Q: What does LDA give for FeB-type titanium monosilicide [No. 62]?
A: The density of states within about 0.4 eV of the Fermi energy is 0.422 states/eV per atom.